DFT results

r²SCAN+rVV10 predicts that the reaction Sr-O + NH3 → Sr-NH2 + H-O of one molecule with one Sr-O bond in glassy SrTiO3 (single 2.41 Å bond chosen for low ETS, 7 O around the attacked Sr, 2 Ti and 1 Sr around the leaving O, whose other bonds make 106° and 159° with this one) (remark: a learned potential made the glass; other bonds change too) has a ZPVE contribution to the reactant-complex energy (w.r.t. the infinitely separated molecule and glass) of 0.15 eV. r²SCAN+rVV10 predicts that the reaction Hf-O + HCl → Hf-Cl + H-O of one molecule with one Hf-O bond in glassy Hf2Si2O5N2 (at one 2.02 Å bond picked for a low transition state, with the attacked Hf bonded to 3 O and 2 N, and the leaving O to 1 Si and 1 Hf at an angle of 104° to the bond) (remark: a learned potential made the glass) has a ZPVE contribution to the reactant-complex energy (w.r.t. the infinitely separated molecule and glass) of 0.07 eV.